Calculated properties

compound, space group, theory, remark, energy of mixing from Sr2OI2 and Sr2OBr2 in the Ibam structure [meV/atom]
Sr₂OIBr, #46, r²SCAN+D3(BJ), doubtful: it includes the strain energy of another functional's geometry, 9.777